Calculated properties

HgSbO3 (P-31m) was studied in r2SCAN with independent particles and HSE06's gap, where its independent-particle electronic dielectric constant equals 4.04, its polarization anisotropy of the absorption onset equals 1.08 eV, its maximum theoretical power conversion efficiency (PCE) of a solar absorber layer 500 nm thick equals 16.4 % and its absorption coefficient at 589 nm equals 0.00 per μm. Si2P4O3F2 (P21) was studied in r2SCAN+rVV10 with independent particles and HSE06's gap, where its independent-particle electronic dielectric constant equals 5.65, its polarization anisotropy of the absorption onset equals 1.58 eV, its maximum theoretical power conversion efficiency (PCE) of a solar absorber layer 500 nm thick equals 30.0 % and its absorption coefficient at 589 nm equals 5.27 per μm. ordered GeTe0.5Se0.5 (R3m) was studied in r2SCAN with independent particles and G0W0's gap, where its independent-particle electronic dielectric constant equals 26.89, its polarization anisotropy of the absorption onset equals 0.13 eV and its maximum theoretical power conversion efficiency (PCE) of a solar absorber layer 500 nm thick equals 23.1 %. cubic K2TeCl6 (Fm-3m) (gap: HSE06, wavelength: 589, thickness: 500) was studied in r2SCAN+rVV10 with independent particles and HSE06's gap, where its independent-particle electronic dielectric constant equals 4.01. Within r2SCAN with independent particles and HSE06's gap, LiYS2 (R-3m) is found to have an independent-particle electronic dielectric constant of 5.28, an Abbe no. of 15.9, a polarization anisotropy of the absorption onset of 0.00 eV, a maximum theoretical power conversion efficiency (PCE) of a solar absorber layer 500 nm thick of 0.0 % and an absorption coefficient at 589 nm of 0.00 per μm. Within r2SCAN with independent particles and r2SCAN's gap, Na5As2H (Cmc21) is found to have an independent-particle electronic dielectric constant of 6.08 and a polarization anisotropy of the absorption onset of 0.30 eV. Within r2SCAN+rVV10 with independent particles and HSE06's gap, GeSe (Cmc21) is found to have an independent-particle electronic dielectric constant of 25.54, a polarization anisotropy of the absorption onset of 0.08 eV, a maximum theoretical power conversion efficiency (PCE) of a solar absorber layer 30 nm thick of 21.6 % and an absorption coefficient at 589 nm of 68.22 per μm. Ra3Ga2Se6 (C2/c) was studied in r2SCAN+rVV10 with independent particles and HSE06's gap, where its independent-particle electronic dielectric constant equals 5.47, its Abbe no. equals 12.3, its polarization anisotropy of the absorption onset equals 0.43 eV, its maximum theoretical power conversion efficiency (PCE) of a solar absorber layer 500 nm thick equals 4.9 % and its absorption coefficient at 589 nm equals 0.00 per μm. K5CuAs2 (P63/mmc) was studied in r2SCAN+rVV10 with independent particles and HSE06's gap, where its independent-particle electronic dielectric constant equals 5.81, its polarization anisotropy of the absorption onset equals 0.04 eV, its maximum theoretical power conversion efficiency (PCE) of a solar absorber layer 500 nm thick equals 18.4 % and its absorption coefficient at 589 nm equals 7.83 per μm. K2Na2SrP2 (R-3m) was studied in r2SCAN+rVV10 with independent particles and HSE06's gap, where its independent-particle electronic dielectric constant equals 6.34, its polarization anisotropy of the absorption onset equals 0.04 eV and its absorption coefficient at 589 nm equals 7.44 per μm. Within r2SCAN+rVV10 with independent particles and HSE06's gap, LiScIn2Br6 (Fm-3m) is found to have an independent-particle electronic dielectric constant of 4.48, an Abbe no. of 16.1, a polarization anisotropy of the absorption onset of 0.00 eV and an absorption coefficient at 589 nm of 0.00 per μm. Within r2SCAN+rVV10 with independent particles and HSE06's gap, LiSrSb (Pnma) (gap: HSE06, wavelength: 589, thickness: 500) is found to have an independent-particle electronic dielectric constant of 8.63. Within r2SCAN with independent particles and HSE06's gap, BaTi2SnO6 (R3m) is found to have an independent-particle electronic dielectric constant of 5.66, an Abbe no. of 13.0, a polarization anisotropy of the absorption onset of 0.08 eV, a maximum theoretical power conversion efficiency (PCE) of a solar absorber layer 500 nm thick of 5.4 % and an absorption coefficient at 589 nm of 0.00 per μm. Within r2SCAN with independent particles and HSE06's gap, CdSiSe2S (C2/m) is found to have an independent-particle electronic dielectric constant of 5.44, an Abbe no. of 14.0, a polarization anisotropy of the absorption onset of 0.27 eV, a maximum theoretical power conversion efficiency (PCE) of a solar absorber layer 500 nm thick of 1.1 % and an absorption coefficient at 589 nm of 0.00 per μm. Within r2SCAN+rVV10 with independent particles and HSE06's gap, Ca4YO4N (I4/mmm) is found to have an independent-particle electronic dielectric constant of 4.24, a polarization anisotropy of the absorption onset of 1.15 eV, a maximum theoretical power conversion efficiency (PCE) of a solar absorber layer 500 nm thick of 22.1 % and an absorption coefficient at 589 nm of 4.85 per μm. perovskite SrHfS3 (Pnma) was studied in an independent-particle absorption spectrum (r2SCAN, shifted to HSE06's gap), where its independent-particle electronic dielectric constant equals 6.48, its long-wavelength birefringence in the independent-particle approximation equals 0.137, its independent-particle refractive index in the long-wavelength limit equals 2.55, its polarization anisotropy of the absorption onset equals 0.38 eV and its theoretical absorption onset relative to the band gap equals 0.98 eV. CsF5 (Imm2) was studied in r2SCAN with independent particles and HSE06's gap, where its independent-particle electronic dielectric constant equals 3.02, its Abbe no. equals 13.1, its polarization anisotropy of the absorption onset equals 0.03 eV and its absorption coefficient at 589 nm equals 0.00 per μm. Within r2SCAN with independent particles and G0W0's gap, Ra2TiSnO6 (Fm-3m) is found to have an independent-particle electronic dielectric constant of 4.49, an Abbe no. of 28.9, a polarization anisotropy of the absorption onset of 0.00 eV and an absorption coefficient at 230 nm of 24.98 per μm. Within r2SCAN+rVV10 with independent particles and G0W0's gap, alpha-GeTe (R3m) is found to have an independent-particle electronic dielectric constant of 33.27. Experiment gives it an electronic permittivity of 35 (2e+20 carriers per cm³). Within an independent-particle absorption spectrum (r2SCAN+rVV10, shifted to HSE06's gap), KAgBeF4 (I-4) is found to have an independent-particle electronic dielectric constant of 2.15, an Abbe no. of 78.6, a polarization anisotropy of the absorption onset of 0.41 eV and a theoretical absorption onset relative to the band gap of 0.99 eV. Rb4Na2Zn2O5 (C2/m) was studied in r2SCAN+rVV10 with independent particles and HSE06's gap, where its independent-particle electronic dielectric constant equals 3.06, its Abbe no. equals 15.6, its polarization anisotropy of the absorption onset equals 0.76 eV, its maximum theoretical power conversion efficiency (PCE) of a solar absorber layer 500 nm thick equals 4.1 % and its absorption coefficient at 589 nm equals 0.00 per μm. ZnInAsTe (Pmn21) was studied in r2SCAN+rVV10 with independent particles and HSE06's gap, where its independent-particle electronic dielectric constant equals 9.30, its polarization anisotropy of the absorption onset equals 0.04 eV, its maximum theoretical power conversion efficiency (PCE) of a solar absorber layer 100 nm thick equals 19.4 % and its absorption coefficient at 589 nm equals 6.06 per μm. Within r2SCAN with independent particles and HSE06's gap, NaTi2(AsO4)3 (R-3c) is found to have an independent-particle electronic dielectric constant of 3.37, an Abbe no. of 25.7, a polarization anisotropy of the absorption onset of 0.12 eV and an absorption coefficient at 589 nm of 0.00 per μm. NaLuCdTe3 (Cmcm) was studied in r2SCAN+rVV10 with independent particles and r2SCAN+rVV10's gap, where its independent-particle electronic dielectric constant equals 7.89 and its polarization anisotropy of the absorption onset equals 0.63 eV.